First-principles data

When MgSiN2 (space group P41212) is calculated with DD-RSH-CAM, the theoretical DD-RSH-CAM minimum direct gap minus fundamental gap is 0.00 eV.

When trigonal Cs₂RbH₃ (space group #164) is calculated with HSE, the theoretical minimum vertical gap between the valence and conduction bands is 3.83 eV.

When triclinic Hf₃V₄O₁₆ (space group #2) (no spin) is calculated with r2SCAN+U, the average volume per atom is 11.0 Å^3/atom.

We ran Boltzmann equation in the hybrid HSE06 on Y2Pt2O7 (space group Fd-3m) (temperature: 300) and found that its average κ_L at 300 K (HSE06, BTE) is 18.47 W m-1 K-1, its smallest eigenvalue of κ_lat (HSE06, phonon BTE, T = 300 K) is 18.47 W m-1 K-1, its κ_L,max/κ_L,min at 300 K (HSE06, BTE) is 1.00, its average phonon broadening relative to mode frequency at 300 K from the BTE with the HSE06 hybrid functional is 1.30 % and its HSE06 BTE fraction of phonon thermal conductivity arising from intermode tunneling at 300 K is 3.00 %.

We ran r²SCAN on rhombohedral Na₁₁AgAl₄F₂₄ (space group #146) and found that its static dielectric constant κ is 9.2.

We ran r²SCAN on Co3ScO6 (space group C2/m) and found that its formation energy from the elements is -1.92 eV atom⁻¹.

We ran OFR2 on cubic Fe₂MnGa (space group #225) and found that its total magnetic moment per atom is 0.00 μ_B/atom.

When monoclinic K₄Tl₈La₄SeS₁₁ (space group #6) is calculated with r²SCAN, the r2SCAN electronic dielectric constant is 5.58.

When hexagonal Ba₂FeScO₆ (space group #186) is calculated with r2SCAN+U, the maximum on-site magnetic moment is 2.76 Bohr magnetons, the magnetization is 0.00 T and the energy advantage of parallel spin alignment over the best alternative arrangement is -4 meV per magnetic atom.

We ran r2SCAN+U on monoclinic RhVO₄ (space group #9) (no spin) and found that its average volume per atom is 10.3 Å^3/atom.

When chalcopyrite CuBS₂ is calculated with r²SCAN, the shear modulus μ is 69 GPa and the E-modulus is 175 GPa.

When the (10-11) surface of TiBeB (space group P63/mmc) is calculated with r²SCAN, the electron work function is 3.56 eV.

We ran r²SCAN on ScHf4Ag2B8 (space group P3m1) and found that its shear modulus μ is 124 GPa and its E-modulus is 300 GPa.

When orthorhombic CuBe₂BS₄ (space group #31) is calculated with r2SCAN+rVV10, the κ_ph,a (300 K, r2SCAN BTE) is 18.50 W m-1 K-1, the BTE-calculated b-direction phonon thermal conductivity κ_ph at 300 K in r2SCAN is 17.40 W m-1 K-1, the c-axis phonon thermal conductivity κ_ph at T = 300 K (Boltzmann transport equation, r²SCAN meta-GGA) is 21.14 W m-1 K-1, the phonon MFP at 50% of cumulative κ_L at 300 K from the Boltzmann transport equation with r2SCAN is 312.7 nm, the isotopically pure average lattice thermal conductivity at 300 K (r2SCAN, BTE) is 19.32 W m-1 K-1 and the τ_4ph⁻¹/τ_tot⁻¹ for heat-carrying modes (r2SCAN-BTE, T = 300 K) is 5.5 %.

We ran HSE on cubic Sn₁₉Ge₄ (space group #217) and found that its theoretical E_g is 0.67 eV.

When monoclinic Ag₂PSe₃ (space group #12) is calculated with r²SCAN, the theoretical density is 5.50 g/cm^3, the energy relative to the most stable decomposition products is 51 meV atom⁻¹ and the crystal binding energy relative to isolated atoms is 2.91 eV atom⁻¹.